DFT results

HSE06 hybrid DFT gives LiY (Cmmm) (remark: doubtful: the cell and its end members may not have kept one structure) an enthalpy of mixing ΔH_mix with respect to pure P63/mmc lithium and P63/mmc yttrium of 121.2 meV atom⁻¹.
r2SCAN meta-GGA gives LiY3 (P63/mmc) (remark: doubtful: the cell and its end members may not have kept one structure) an enthalpy of mixing ΔH_mix with respect to pure P63/mmc lithium and P63/mmc yttrium of 197.9 meV atom⁻¹.